## Cu (Fm-3m), W-W pair (W on Cu's site), 108-site supercell
r2SCAN results
W-W distance (in the most stable configuration found): 2.48 Å